DFT results

amorphous In-Ga-Zn oxide (In:Ga:Zn = 2:1:2), Zn atom (bonded to 4 O; 3.06 Å from the defect) at an O vacancy (charge 0; the missing O was bonded to 2 In and 2 Zn; nearest metals In at 2.0 Å, In at 2.2 Å, Zn at 2.6 Å, Zn at 3.1 Å and In at 3.7 Å) by r2SCAN meta-GGA (remark: such values missed their lab check; a learned potential made the glass; it may ionize in a larger cell) -> QCC C_Q for Zn-67 25.7 MHz, asymmetry parameter η of the electric field gradient tensor 0.75
a-Ga-Zn-O (cation ratio Ga:Zn = 1:5), O atom (bonded to 1 Ga and 3 Zn at 1.88 to 2.28 Å), quenched sample no. 1, free of defects by r2SCAN meta-GGA (remark: such values missed their lab check; a learned potential made the glass) -> ¹⁷O quadrupole coupling constant (C_Q) 3.38 MHz, asymmetry parameter η of the electric field gradient tensor 0.59